Experimentally, Mg0.5Zn0.5O (alloy) has a band gap of 4.5 eV (film). We ran GW (G₀W₀@PBE) on tetragonal MgZnO2 (No. 123) (-1.5% uniaxial strain along [100]) and found that its computed bandgap energy is 3.44 eV. We ran GW (G₀W₀@PBE) on orthorhombic GeSiO4 (No. 65) (-0.8% biaxial strain in the (001) plane) and found that its computed bandgap energy is 5.18 eV. In experiments on Ga2O3 (R-3c), the band gap is 5.1 eV (α, corundum). When α-Ga2O3 (R-3c) is calculated with HSE06@PBE, the computed bandgap energy is 4.42 eV. When cubic calcium zirconium oxide is calculated with PBE, the computed bandgap energy is 3.35 eV. We ran PBEsol on monoclinic Ru2IrNi (No. 10) (at 20 GPa) and found that its computed bandgap energy is 0.00 eV. We ran r²SCAN+rVV10 on Pt4SSe4Te3 (Cm) (+3.6% biaxial strain in the (001) plane) and found that its computed bandgap energy is 0.00 eV. As measured, unstrained TaNO (P21/c) has a band gap of 2.4 eV (powder, metal-loaded photocatalyst). When β-TaNO (+3% uniaxial strain along [100]) is calculated with PBEsol, the computed bandgap energy is 2.00 eV. When tetragonal Sr2CuO4 (No. 139) (+3% uniaxial strain along [001]) is calculated with vdW-DF, the computed bandgap energy is 0.00 eV. We ran PW91 on orthorhombic KLuSeTe (No. 25) and found that its computed bandgap energy is 1.84 eV. We ran PBE on trigonal BeZnSe2 (No. 156) (+1.5% shear strain between [1-100] and [0001]) and found that its computed bandgap energy is 2.30 eV. We ran PBE0 on trigonal lanthanum yttrium oxide (No. 156) (-0.75% uniaxial strain along [1-100]) (remark: doubtful: the k-points may have missed a band edge, or a crossing of bands) and found that its computed bandgap energy is 6.32 eV. We ran PBE on In2NAs (P3m1) (-1.5% biaxial strain in the (10-10) plane) and found that its computed bandgap energy is 0.00 eV. We ran r2SCAN on hexagonal SnSiO4 (No. 186) and found that its computed bandgap energy is 3.76 eV. We ran HSE03 on orthorhombic W2MoSi6 (No. 21) (-1% biaxial strain in the (010) plane) (remark: doubtful: the gap is so narrow that the bands may be crossed or inverted) and found that its computed bandgap energy is 0.11 eV. Experiment gives unstrained ZnGeN2 (orthorhombic, Pna21) a band gap of 3.3 eV (direct). We ran PBE0 on rhombohedral zinc germanium nitride (No. 160) (+2.25% shear strain between [11-20] and [1-100]) (remark: doubtful: the step to a band edge, which was taken from another method's bands, may not hold here) and found that its computed bandgap energy is 0.90 eV. When tetragonal Si2CGe (No. 115) (+2% uniaxial strain along [110]) is calculated with PBEsol, the computed bandgap energy is 0.00 eV.